Within DFT-LDA, Pt5Ge2Si3 (P2/m) (under 4.5 GPa) is found to have an electronic DOS in a window of about ±0.2 eV centered on the Fermi energy of 0.375 states/eV per atom.

Within r2SCAN meta-GGA, MnFe8Pt3 (P2/m) (remark: not the ground state; doubtful: it relaxed to a cell whose proportions differ from the given one's by over 8%; without LO-TO splitting) is found to have a top zone-centre optical mode of 290 cm-1.